Within r²SCAN+D3(BJ), cubic AuCa$_2$O$_6$Sc in Fm-3m is found to have a formation energy of -2.25 eV per atom.
Within DFT-r2SCAN, orthorhombic H$_2$InK in Cmcm is found to have a formation energy of -0.23 eV per atom.
Zr3NbAl2C2 in P3m1 was studied in PET-OMat-S (machine-learned potential), where its formation energy equals -0.66 eV per atom.
orthorhombic GaNiZn in Amm2 was studied in DFT-PBEsol, where its formation energy equals -0.28 eV per atom.
Within HSE06+D3(BJ), monoclinic CNbSe$_2$Ta in C2/m is found to have a formation energy of -0.94 eV per atom.
monoclinic Al$_6$Mg$_2$Zn in C2/m was studied in DFT-HSE06, where its formation energy equals 0.04 eV per atom.
tetragonal Al$_2$BaPt$_2$ in I4/mmm was studied in DFT-r2SCAN, where its formation energy equals -1.00 eV per atom.
Within r²SCAN+D3(BJ), orthorhombic ClI$_3$MgRb$_2$ in Immm is found to have a formation energy of -1.87 eV per atom.
Within DFT (LDA), orthorhombic Br$_2$CaClNa in Cmcm is found to have a formation energy of -2.26 eV per atom.
Within HSE06+D3(BJ), triclinic F$_6$O$_2$PSb in P-1 is found to have a formation energy of -2.38 eV per atom.
orthorhombic ordered Cd$_{0.5}$Hg$_{0.25}$Zn$_{0.25}$Te in Pmm2 was studied in N12, where its formation energy equals -0.32 eV per atom.
cubic Cr$_4$HfNb in F-43m was studied in RPA@r²SCAN, where its formation energy equals -0.11 eV per atom.
Within PET-OMat-S (machine-learned potential), Ca4As2HI in R-3m is found to have a formation energy of -1.12 eV per atom.
tetragonal GeNbNi in P4/nmm was studied in DFT-PBEsol, where its formation energy equals -0.52 eV per atom.
Within PET-MAD-S 1.6 (machine-learned potential), trigonal CGe$_6$Si in P3m1 is found to have a formation energy of 0.30 eV per atom.
Pd3Zn2Al in Cmmm was studied in DFT-HSE06, where its formation energy equals -0.84 eV per atom.